Computed values

According to HSE06 on r2SCAN geometries, an O atom (bonded to 3 In at 2.02 to 2.15 Å) in amorphous In-Ga-Zn-O (In:Ga:Zn = 1:1:2) (pristine structure from quench run 7) (remark: such values missed their lab check; a learned potential made the glass) has a C_Q (e²qQ/h) of ¹⁷O of 4.72 MHz.
According to LAK on r2SCAN geometries, an O atom (bonded to 2 In and 2 Zn; 3.35 Å from the defect) at an O vacancy (charge 0; the missing O was bonded to 1 In, 1 Ga and 2 Zn; nearest metals Ga at 1.6 Å, Zn at 1.7 Å, In at 2.1 Å, Zn at 2.6 Å and Ga at 3.3 Å) in amorphous In-Ga-Zn-O (In:Ga:Zn = 1:1:4) (remark: such values missed their lab check; a learned potential made the glass; the sign means little, as η is near 1) has a C_Q (e²qQ/h) of ¹⁷O of -2.12 MHz.